Simulation summary

Crystal & Theory & Remark & Result \\
\hline
decomposition of adsorbed HCOOH to adsorbed HCO and adsorbed OH on the Ir(100) surface & harmonic transition-state theory on r²SCAN+rVV10//rev-vdW-DF2 & the same calculation in rev-vdW-DF2 missed its lab check on barriers & log10 k$_{fwd}$ (s⁻¹) at 200 °C 9.9; log10 k$_{fwd}$ (s⁻¹) at 300 °C 10.2; log10 k$_{fwd}$ (s⁻¹) at 400 °C 10.4; common logarithm of the rate constant of the back reaction in s⁻¹ per site, at 300 °C and unit coverages 3.1; log10 of the reaction probability per incident gas molecule at 300 °C 0.0 \\
the reaction Rh(cyclo[CCHCHCHCH])* → Rh* + cyclo[CCHCHCHCH]* on Rh(100) & harmonic transition-state theory on r²SCAN+rVV10//rev-vdW-DF2 & the same calculation in rev-vdW-DF2 missed its lab check on barriers; an adsorbate's ring lies on the surface, and has nearly left its metal; the saddle has no imaginary mode on a rigid slab & log10 k$_{fwd}$ (s⁻¹) at 200 °C 5.7; log10 k$_{fwd}$ (s⁻¹) at 300 °C 6.9; log10 k$_{fwd}$ (s⁻¹) at 400 °C 7.7 \\